Calculated properties

| Formula | Symmetry | Theory | Volume [Å³/atom] |
|---|---|---|---|
| Na3YZnS4 | R3m | r2SCAN+rVV10 | 21.0 |